At the HSE06-D3(BJ)//r²SCAN+rVV10 level, the reaction O-Zr(NMe2)3* + H2O → O-Zr(NMe2)2(OH)* + HNMe2 (co-reactant's ligand exchange; following O-H* + Zr(NMe2)4 → O-Zr(NMe2)3* + HNMe2; the grafted Zr is bonded to one O and two OH of the surface) on hydroxylated α-Al$_2$O$_3$(0001) surface bearing 15.3 bridging OH per nm² (simulation box cross-sectional area: 1.37 nm2) (remark: not checked against measurements) shows an adsorption energy prior to reaction (negative values indicate binding) of -0.68 eV, a reaction energy from separated reactants to separated products of -0.44 eV, a net energy change from isolated reactants to isolated products at the most favorable site examined of -0.77 eV, a pre-desorption reaction energy E$_{rxn}$ (vs. separated reactants) of -0.65 eV and an E$_{des}$ of the gas-phase product of 0.21 eV. According to rev-vdW-DF2, the band of the O-H stretch of weakly hydrogen-bonded OH bonded to Si (the higher in wavenumber of 2 such; 3 modes per cell) at the reacting site before the step O-H* + SiMe3Cl → O-SiMe2Cl* + CH4 on α-cristobalite SiO$_2$(101) surface with 4.9 single silanol groups per nm² (computational cell 1.6 nm² in area) (remark: not checked against measurements) has an IR intensity per cell with the field normal to the surface of 8.3 km/mol. At the r2SCAN level, a Zn atom (bonded to 4 O at 1.93 to 2.03 Å) in amorphous phase of In-Ga-Zn-O with 5:1:6 cation stoichiometry (pristine structure from quench run 7) (remark: such values missed their lab check; a learned potential made the glass) shows a ⁶⁷Zn quadrupolar coupling constant C_Q of 22.3 MHz and an asymmetry parameter η of the electric field gradient tensor of 0.77. At the DD-PBE0 on HSE06 geometries level, Li on Ga's site next to Sn on Ga's site in β-Ga2O3 (space group C2/m) (charge 0, spin 1/2, on the Ga site with 6 O at a mean 2.00 Å and the Ga site with 6 O at a mean 2.00 Å, about C1 symmetry, nucleus: O with 2 Ga at 1.80 Å and 1 Li at 1.97 Å, 2.91 Å from the atom with the most spin) shows an isotropic ¹⁷O HFCC of -8.86 MHz, an anisotropic part b of the ¹⁷O hyperfine interaction (A∥ = a$_{iso}$ + 2b) of -5.52 MHz, a ¹⁷O quadrupole coupling constant of 5.77 MHz and a net unpaired spin inside the atomic Voronoi polyhedron of 0.030 electrons. According to PBEsol ΔSCF on r²SCAN+rVV10 geometries, a surface O atom (bonded to H and Zr, and to Hf of the adsorbate; 0.3 Å above the adsorbate-free surface's top heavy atom) beside intact adsorbed Hf(NEtMe)4 on ZrO$_2$($\bar{1}$11) (monoclinic, hydroxylated, bridging OH at 4.5 nm⁻²) (coverage = 0.75/nm2) (remark: its lab check passed, but had no case like this; at best metastable, as a reacted form is lower; a bond of the surface opens) has an O 1s binding energy (referenced to the vacuum level of the adsorbate-free surface, calibrated to one measured line) of 536.21 eV and a binding energy offset of the oxygen 1s photoemission peak from the substrate's own peak of 1.38 eV. At the ωB97X-D3(BJ) level, gaseous Mn(iPr-amd)2 (name: bis(N,N'-diisopropylacetamidinato)manganese) shows a stockholder (Hirshfeld) charge on Mn of 0.39 e, a Hirshfeld charge on each N,N'-diisopropylacetamidinato ligand of -0.20 e, a Hirshfeld spin density on Mn of 4.61 and a Hirshfeld spin population on each N,N'-diisopropylacetamidinato ligand of 0.19. According to r2SCAN, one additional O atom incorporated in an amorphous Ni$_{60}$Nb$_{40}$ matrix (single cell, lowest-energy configuration, local environment Nb (2.14, 2.18, 2.25, 2.26, 2.26, 2.72 Å), no ZPE) (remark: not checked against measurements; a most stable site has a host atom moved to another place, and a lower one may have been missed; a learned potential made the glass) has a solution energy per atom at the energetically most favourable site, relative to spin-triplet O$_2$(g) of -3.79 eV. According to r²SCAN+rVV10, the band of the Si-H stretch of SiH bonded to three Ge (one mode per cell) at the reacting site before the step Si-H* + Hf(NEtMe)4 → Si-Hf(NEtMe)3* + HNEtMe on Si$_{0.5}$Ge$_{0.5}$(100)-(2×1):H (one H bonded to each dimer atom) (computational cell 1.2 nm² in area) (remark: one random arrangement of the alloy) has a mean bond length ⟨r⟩ of the stretching bonds of 1.492 Å and a longitudinal interatomic force constant (Cartesian IFC) of the bond of 16.3 eV/Å². At the rev-vdW-DF2 level, Ru(Me-amd)2(CO)2 adsorbed on Ru(0001) precovered with 1.3 Me-amd per nm² (1.59 nm² cell, Me-amd: N,N'-dimethylacetamidinate) (remark: the search may have missed a lower arrangement of the layer) shows a minimum Ru-Ru bond length between adsorbate and surface of 2.75 Å, a shortest N–Ru bond length between adsorbate and surface of 2.13 Å, a shortest C–Ru bond length between adsorbate and surface of 1.99 Å, a longest C–N bond in the adsorbed species of 1.48 Å, an adsorbate C–C bond length of 1.51 Å and a longest Ru–N bond in the adsorbed species of 2.21 Å. At the PBEsol ΔSCF on HSE06 geometries level, a Si atom (bonded to 1 O at 1.62 Å and 3 N at 1.75 to 1.77 Å; 3.6 Å from the defect's centre; 1.6 Å into the amorphous Si3N4 from the interface) at an N vacancy with added Cl (charge 0; 1.9 Å into the amorphous SiO2 from the interface) in a stack of SiO$_2$ over Si$_3$N$_4$ (remark: atoms' shifts narrowly missed their lab check; one small model of the interface; atoms move off their sites; the frozen core made Si's shifts 12% too large in test molecules) shows a Si 2p core-level shift with respect to the mean binding energy in the interior of a-Si$_3$N$_4$ without the defect of 0.80 eV, a Si 2p initial-state shift with respect to the average binding energy in the interior of the amorphous Si$_3$N$_4$ without the defect of 0.67 eV and a final-state term in ΔE$_B$(Si 2p), taking the interior mean of the defect-free amorphous Si$_3$N$_4$ as zero of 0.13 eV. At the LC-ωPBE-D3(BJ)/SMD//B3LYP-D4 with no outer waters level, the aqueous conversion of [Ba(C2H5O7P2)(H2O)6]⁻ (distorted dodecahedral, singlet, ligand bound by 2 phosphoryl O, protonated at alcohol O and phosphoryl O) to [Ba(C2H5O7P2)(H2O)5]⁻ (dodecahedral, singlet, ligand bound by 3 phosphoryl O, protonated at alcohol O and phosphoryl O) (balanced by liquid water; ligand, in any protonation state: 1-hydroxyethane-1,1-diphosphonate) (remark: not checked against measurements) shows a Gibbs energy change under standard-state conditions at 25 °C of -9.4 kJ/mol. According to a mean-field microkinetic model on optB88-vdW//rev-vdW-DF2 (worse than guessing on published processes), Pt thermal ALD on the Pt(111) surface with Pt(acac)2 as the precursor and N$_2$H$_4$ as the co-reactant (doses: 10 Pa for 2 s then 100 Pa for 10 s, with 5 s purges, acac: acetylacetonate) (remark: this model missed its lab check; the model has no sink for the precursor's carbon, so any that stays limits growth; no growth of Pt, with solid C favoured; that may be false, as this functional puts deposition too far uphill) has a net Pt growth per cycle at 100 °C of 0.047 atoms/nm². At the r²SCAN+rVV10 level, Hf$_{0.5}$Zr$_{0.5}$O$_2$ in the tetragonal P42/nmc structure with Pr replacing 6.25% of the cations, charge-balanced by vacancies on 1.56% of the O sites (0 GPa, Hf$_{15}$Zr$_{15}$Pr$_2$O$_{63}$ quasirandom supercell, single configuration) (remark: the tetragonal cell is distorted, and is tetragonal only on average) shows a mean BEC of Pr of 4.20 e, a mean BEC of Hf of 5.26 e, a mean BEC of Zr of 5.36 e and a mean BEC of O of -2.66 e. At the r²SCAN + defect scattering theory level, N at a vacancy of Cu near Cu on Al's site in CuAl (space group C2/m) (replacing one 4i Al atom whose nearest neighbor is Cu at 2.50 Å, cell with β = 125°) (remark: not checked against measurements) shows an orientationally averaged specific residual resistivity (dilute limit) of 26.1 μΩ cm per at.%, an a-axis residual resistivity per atomic percent in the dilute limit of 36.4 μΩ cm per at.%, a dρ_0,b/dc (c → 0) of 20.4 μΩ cm per at.% and a Δρ$_0$,c per at.% in the dilute limit of 22.6 μΩ cm per at.%. According to rev-vdW-DF2, the reaction Mo(HBr)NBr3* → MoNBr3* + HBr* on Mo/N-terminated β-Mo2N(001) (remark: this method missed its lab check; the program warned about an electronic state; no saddle was found on the path) has an activation energy along the proposed path, from the adsorbed reactant of 0.33 eV. According to transition-state theory with Eckart tunneling on r²SCAN-D4//ωB97X-D3(BJ), the gas-phase ligand exchange MoO2(acac)2 + Al(CH3)2Cl → MoO2(acac)Cl + Al(acac)(CH3)2 (acac: acetylacetonate) (remark: not checked against measurements; overstated, as the saddle lies below the reactants) has a log10 of the bimolecular rate constant in cm³/(molecule·s) at 100 °C (high-pressure limit) of -9.6, a log10 of the bimolecular rate constant in cm³/(molecule·s) at 200 °C (high-pressure limit) of -9.7, a log10 of the bimolecular rate constant in cm³/(molecule·s) at 300 °C (high-pressure limit) of -10.4 and a log10 of the bimolecular rate constant in cm³/(molecule·s) at 400 °C (high-pressure limit) of -11.2. According to RPBE on rescaled r²SCAN geometries, one additional He atom incorporated in an amorphous Ta$_2$N matrix (in one cell, at the most stable site, with nearby atoms Ta 1.98, N 2.37, Ta 2.50 Å away, without zero-point energy) (remark: not checked against measurements; a most stable site has a host atom moved to another place, and a lower one may have been missed; a learned potential made the glass) has an E$_{sol}$ per atom at the most stable site, He gas reference of 1.45 eV. According to RPBE on rescaled r²SCAN geometries, one additional S atom incorporated in an amorphous Ti$_{35}$Al$_{15}$N$_{50}$ matrix (averaged over cells, most stable site half occupied in equilibrium with ideal triplet S$_2$ gas) (remark: not checked against measurements; a site's energy may be too low, if the glass itself settled; a most stable site has a host atom moved to another place, and a lower one may have been missed; the glass itself settled at a site, which makes this unsure; a learned potential made the glass) has a lg(p$_{gas}$/bar) at 25 °C of -59.5, a lg(p$_{gas}$/bar) at 100 °C of -45.6 and a lg(p$_{gas}$/bar) at 400 °C of -21.0. At the HSE06 on r²SCAN geometries level, an O atom (bonded to 3 Ga and 1 Zn; to 2 Ga and 1 Zn without the defect; 2.95 Å from the defect) at interstitial H (charge -1; as a hydroxyl; nearest metals Zn at 2.2 Å, Zn at 2.4 Å, Ga at 2.5 Å, Ga at 3.0 Å and Ga at 3.0 Å) in amorphous ternary oxide containing gallium and zinc in a mole ratio of 1 to 1 (remark: such values missed their lab check; a learned potential made the glass; metals trap two of the electrons; includes a lasting rearrangement of the glass) shows a ¹⁷O quadrupolar coupling constant C_Q of -3.17 MHz. At the LAK on r²SCAN geometries level, a Zn atom (bonded to 3 O; 3.34 Å from the defect) at an O vacancy (charge +2; the missing O was bonded to 2 In, 1 Ga and 1 Zn; nearest metals Zn at 2.2 Å, In at 2.3 Å, In at 2.3 Å, Ga at 2.9 Å and Ga at 3.2 Å) in amorphous In-Ga-Zn oxide (In:Ga:Zn = 1:3:2) (remark: such values missed their lab check; a learned potential made the glass) shows a ⁶⁷Zn quadrupolar coupling constant C_Q of 46.6 MHz. At the HISS level, a Si vacancy with added 3 H near the interface of Si$_4$O$_5$N$_2$ on Si(001) (3.4 Å from interface 1 on the Si side) (remark: one site in one model; a nearby site is lower; a lower state of another sort isn't counted; a broken-symmetry spin state; not checked against measurements) shows a total detachment energy of 3 H to free atoms at unchanged charge state 0 of 9.92 eV and an energy to remove 3 H atoms to the free-atom limit, Fermi level at the Si midgap of 9.92 eV. At the r²SCAN-D4//ωB97X-D3(BJ) level, the gas-phase adduct of PtF$_6$ with CH$_3$SH preceding protonolysis to Pt(CH$_3$S)F$_5$ and HF (total spin 1) (remark: not checked against measurements; strong spin-orbit coupling is left out) shows a ΔH(298 K) relative to separated reactants of -149.3 kJ/mol. At the r²SCAN+rVV10 level, bilayer α-In$_2$Se$_3$-type In$_2$Te$_3$ with both fourfold sides at the interface, sliding from AcBbA BcCaB to AcBbA CaAbC stacking (stacking listed bottom to top, anions in uppercase) (remark: not checked against measurements; a layer's own planes slip at some shifts, so it may keep its form only by symmetry; a change to the β form may be easier than sliding) shows an energy barrier to lateral sliding of the layers of 23.31 meV per unit cell and a lateral sliding barrier divided by the in-plane cell area of 1.439 meV Å⁻². At the rev-vdW-DF2 level, an ordered monolayer of the amine C4H11N (R-NH2 → RNH2*, R = butyl) on bare CoSi2(111), ending in a Si-Co-Si trilayer (packing density 3.28 molecules/nm², 2 per supercell) (remark: this kind of calculation missed its lab check; such tilts were far too large; not every molecule is bonded to the surface) shows a tail tilt ⟨θ⟩ from the surface normal of 72 deg.